First-principles data

compound & system & theory & remark & result \\
\hline
nitrided SiO$_2$ film on a 4H-SiC(11$\bar{2}$0) substrate & N atom (bonded to 3 Si at 1.76 to 1.79 Å; 1.8 Å from the defect's centre; 0.9 Å into the 4H-SiC from the interface) at a Si dangling bond (backed by two C and one N) (charge 0; spin moment 1 μB; 0.7 Å into the 4H-SiC from the interface) in a stack & HSE & one small model of the interface & nitrogen partial atomic charge (IAO scheme, ground state) -1.05 e \\
gas-phase oxidative addition Ru(chd)(CO)2 + HCl → RuH(chd)Cl(CO)2 & chd: 1,3-cyclohexadiene & transition-state theory with Eckart tunneling on ωB97M-V//ωB97X-D3(BJ) & this method missed its lab check on rates; part of the path wasn't followed, so the barrier may be higher; a lower saddle may exist; overstated, as the saddle lies below the reactants; may be far slower at low pressure & decadic logarithm of the fraction of reactive collisions in the infinite-pressure limit at 100 °C -1.3; decadic logarithm of the fraction of reactive collisions in the infinite-pressure limit at 200 °C -1.9; decadic logarithm of the fraction of reactive collisions in the infinite-pressure limit at 300 °C -2.3; decadic logarithm of the fraction of reactive collisions in the infinite-pressure limit at 400 °C -2.6 \\
α-cristobalite SiO2(101) with 4.9 single silanols per nm² & C atom (in C8H23HfN4; bonded to 3 H and N; C-N 1.45 Å; one of 2 alike) of the adsorbed product of the step O-Hf(NEtMe)3* + Me2NNH2 → O-Hf(NEtMe)2(NHNMe2)* + HNEtMe (earlier: Hf(NEtMe)4 binds at O-H and loses NEtMe as HNEtMe), coverage 0.61 per nm² & PBEsol ΔSCF on r²SCAN+rVV10 geometries & not checked against measurements; the product may have lower forms & core-level C 1s binding-energy shift (relative to C bonded to 3 H and N in gaseous Me2NNH2) -0.66 eV \\
adsorbed W(C$_2$H$_5$)Cl$_4$ on W(110) & - & RPBE//rev-vdW-DF2 & the same calculation in rev-vdW-DF2 missed its lab check; some starts fell apart, so it may be short-lived & E$_f$ (vs. W(s), CH$_4$(g), HCl(g), H$_2$(g)) -1.73 eV \\
SiCl3F adsorbed on Ni/Si-terminated NiSi(111) & - & detailed balance with unit sticking on optB88-vdW//rev-vdW-DF2 & the same calculation in rev-vdW-DF2 missed its lab check on binding energies & log10 of the thermal desorption rate constant k$_{des}$ in s⁻¹ at 200 °C 11.4; log10 of the thermal desorption rate constant k$_{des}$ in s⁻¹ at 300 °C 12.1; log10 of the thermal desorption rate constant k$_{des}$ in s⁻¹ at 400 °C 12.6 \\
gas-phase dissociation Zr(OMe)⁺ → Zr + OCH3⁺ (rearranged) & - & ωB97M-V//ωB97X-D3(BJ) & not checked against measurements; an atom's spin-orbit lowering may be too small & ΔE of dissociation at 0 K 5.89 eV \\
elementary step SiHN(CH$_3$)$_2$* → SiN(CH$_3$)$_2$* + H* on Si-terminated MoSi$_2$(10$\bar{1}$1) (hexagonal phase) & - & rev-vdW-DF2 & this method missed its lab check & E$_{TS}$ − E$_{IS}$, with the adsorbed reactant as initial state 0.87 eV \\
electron-induced loss of a singly charged chlorine cation from gas-phase Si(GeH$_3$)Cl$_3$ leaving neutral Si(GeH$_3$)Cl$_2$ and 2 free electrons & - & CCSD(T)//ωB97X-D3(BJ) & not checked against measurements & 0 K thermochemical limit for the reaction 17.50 eV \\